First-principles data

compound  symmetry  method  result
orthorhombic Ga3Al4  Immm, #71  DFT (r2SCAN)  mean Bader charge (Ga) -0.59 e; mean Bader charge (Al) 0.44 e
orthorhombic CsAgThSe3  Cmcm, #63  r2SCAN+rVV10  mean Bader charge (Cs) 0.80 e; mean Bader charge (Ag) 0.16 e; mean Bader charge (Th) 2.23 e; mean Bader charge (Se) -1.06 e
triclinic C19H12BrN  P-1, #2  r2SCAN+rVV10  mean Bader charge (C) 0.04 e; mean Bader charge (H) 0.06 e; mean Bader charge (N) -1.28 e; mean Bader charge (Br) -0.12 e
hexagonal Cs3Mo2Cl9  P6_3/mmc, #194  r2SCAN+U+rVV10  mean Bader charge (Cs) 0.88 e; mean Bader charge (Mo) 1.70 e; mean Bader charge (Cl) -0.67 e